Simulation summary

PBE predicts that CdZn3STe3 (Pm) (+1% biaxial strain in the (001) plane) has a distance from Te to its farthest first-shell neighbor of 2.867 Å and a strain perpendicular to the (001) plane of -0.899 %.
PBE+D3(BJ) predicts that orthorhombic W<sub>2</sub>S<sub>3</sub>Te (No. 44) (+1% uniaxial strain along [100]) has a distance from Te to its farthest first-shell neighbor of 2.721 Å and an average lateral strain of -0.166 %.
r²SCAN gives orthorhombic magnesium cadmium zinc telluride Mg<sub>2</sub>Cd<sub>3</sub>ZnTe<sub>6</sub> (No. 21) a distance from Te to its farthest first-shell neighbor of 2.843 Å.
r²SCAN+D3(BJ) predicts that monoclinic W<sub>3</sub>MoS<sub>4</sub>Te<sub>4</sub> (No. 6) (+2% uniaxial strain along [010]) has a distance from Te to its farthest first-shell neighbor of 2.766 Å and an average lateral strain of -0.698 %.
r²SCAN predicts that AuNaTe4 (P2/c) (at 2 GPa) has a distance from Te to its farthest first-shell neighbor of 2.763 Å and a (V − V<sub>0</sub>)/V<sub>0</sub> of -8.907 %.
rVV10 gives monoclinic Ge<sub>4</sub>SSe<sub>2</sub>Te (No. 6) (+1.5% biaxial strain in the (001) plane) a distance from Te to its farthest first-shell neighbor of 2.842 Å and a strain perpendicular to the (001) plane of -0.952 %.
r²SCAN gives In8SeSTe6 (Cmm2) (at 3 GPa) a distance from Te to its farthest first-shell neighbor of 2.815 Å and a (V − V<sub>0</sub>)/V<sub>0</sub> of -10.09 %.
PBE predicts that monoclinic cadmium mercury telluride Cd<sub>5</sub>HgTe<sub>6</sub> (No. 12) (at 2 GPa) has a distance from Te to its farthest first-shell neighbor of 3.096 Å and a (V − V<sub>0</sub>)/V<sub>0</sub> of -6.435 %.
PBE+D3(BJ) predicts that distorted 1T-NbTe<sub>2</sub> (at 3 GPa) has a distance from Te to its farthest first-shell neighbor of 2.861 Å and a (V − V<sub>0</sub>)/V<sub>0</sub> of -4.854 %.
PBE gives orthorhombic silver indium gallium telluride Ag<sub>2</sub>InGaTe<sub>4</sub> (No. 40) (-2% biaxial strain in the (001) plane) a distance from Te to its farthest first-shell neighbor of 3.000 Å and a strain perpendicular to the (001) plane of 2.685 %.
PBE+D3(BJ) predicts that monoclinic vanadium platinum telluride VPtTe<sub>4</sub> (No. 10) (-1.5% uniaxial strain along [001]) has a distance from Te to its farthest first-shell neighbor of 2.739 Å and an average lateral strain of 0.639 %.
PBEsol predicts that orthorhombic BeGeCTe (No. 24) (-1.5% biaxial strain in the (010) plane) has a distance from Te to its farthest first-shell neighbor of 2.582 Å and a strain perpendicular to the (010) plane of 1.667 %.
r²SCAN predicts that orthorhombic Cd<sub>3</sub>TeS<sub>2</sub> (No. 36) (+2.4% uniaxial strain along [100]) has a distance from Te to its farthest first-shell neighbor of 2.838 Å and an average lateral strain of -0.885 %.
r²SCAN+D3(BJ) gives monoclinic BiSbSeTe<sub>2</sub> (No. 8) (+4.5% biaxial strain in the (001) plane) a distance from Te to its farthest first-shell neighbor of 3.234 Å and a strain perpendicular to the (001) plane of -3.207 %.
PBE+D3(BJ) gives Td-WTe<sub>2</sub> a distance from Te to its farthest first-shell neighbor of 2.814 Å.
rev-vdW-DF2 gives MgGeTe3 (Pm) (-1.2% biaxial strain in the (001) plane) a distance from Te to its farthest first-shell neighbor of 3.138 Å and a strain perpendicular to the (001) plane of 1.014 %.
PBE predicts that orthorhombic Te<sub>2</sub>SO<sub>9</sub> (No. 65) (at 4 GPa) has a distance from Te to its farthest first-shell neighbor of 1.966 Å and a (V − V<sub>0</sub>)/V<sub>0</sub> of -3.592 %.
rev-vdW-DF2 predicts that orthorhombic tungsten molybdenum telluride WMo<sub>3</sub>Te<sub>8</sub> (No. 25) (-1% uniaxial strain along [100]) has a distance from Te to its farthest first-shell neighbor of 2.736 Å and an average lateral strain of 0.205 %.
PBE gives orthorhombic Cd<sub>4</sub>PTe<sub>2</sub>Br (No. 25) (+0.8% uniaxial strain along [100]) a distance from Te to its farthest first-shell neighbor of 2.973 Å and an average lateral strain of -0.292 %.
PBEsol predicts that orthorhombic Pb<sub>2</sub>Hg<sub>3</sub>SeTe<sub>4</sub> (No. 44) has a distance from Te to its farthest first-shell neighbor of 3.373 Å.
PBE predicts that monoclinic Ge<sub>2</sub>BiSbTe<sub>5</sub> (No. 8) (+1% biaxial strain in the (010) plane) has a distance from Te to its farthest first-shell neighbor of 3.553 Å and a strain perpendicular to the (010) plane of -0.097 %.
PBE predicts that orthorhombic CdHg<sub>3</sub>STe<sub>3</sub> (No. 25) (+0.75% uniaxial strain along [100]) has a distance from Te to its farthest first-shell neighbor of 2.900 Å and an average lateral strain of -0.244 %.
PBE predicts that orthorhombic HgZn<sub>4</sub>Se<sub>4</sub>Te (No. 44) (-2.4% biaxial strain in the (001) plane) has a distance from Te to its farthest first-shell neighbor of 2.625 Å and a strain perpendicular to the (001) plane of 2.787 %.
PBE+D3(BJ) gives monoclinic As<sub>2</sub>Te<sub>3</sub> (No. 12) (+0.8% uniaxial strain along [100]) a distance from Te to its farthest first-shell neighbor of 3.130 Å and an average lateral strain of -0.124 %.